Computed values

Cl₆Li₂MnPb [P1̄, triclinic], 120° spiral magnetic order by CAM-B3LYP => maximum local spin moment 4.537 μ_B, energy difference ΔE with respect to the FM-initialised solution -0.598 meV per Mn atom
HfMoN₂ [P4/mmm, tetragonal] by DFT (PBEsol) => ρ_calc 11.83 g/cm^3, average distance from each atom to its closest neighbor 2.193 Å, a 3.101 Å, c lattice constant 4.417 Å, mean distance between the hafnium site and the 6 closest atoms 2.198 Å
Li₅MnPt₆ [Immm, orthorhombic], spins antiparallel between neighbouring (001) planes by HSE06 hybrid DFT => electronic DOS in a window of about ±0.4 eV centered on the Fermi energy 0.253 states/eV per atom, maximum local spin moment 4.197 μ_B
Ir₂VZn [P4/mmm, tetragonal] by DFT-LDA (remark: doubtful: it includes the strain energy of another functional's geometry) => ΔH_f -0.40 eV per atom
NiVSb2 [P63/mmc] by r2SCAN meta-GGA => electronic DOS in a window of about ±0.2 eV centered on the Fermi energy 0.632 states/eV per atom, polycrystalline shear modulus in the Voigt-Reuss-Hill approximation 59.49 GPa, E_VRH 153.1 GPa, second-order elastic constant C11 172.3 GPa, second-order elastic constant C12 78.19 GPa, second-order elastic constant C13 96.52 GPa
AsTe [Fm3̄m, cubic] by r2SCAN meta-GGA => atomic volume 25.7 Å^3/atom
CoTa₄ [I4/m, tetragonal] by MACE-MPA-0 (machine-learned potential) => bulk modulus 199 GPa
NbS₂, 2D form, uniaxial ΔL/L_0 = +1% along the in-plane direction orthogonal to a shortest lattice vector by DFT (PBEsol) => lowest q = 0 optical phonon frequency ν_opt (minus sign if imaginary) 227.9 cm⁻¹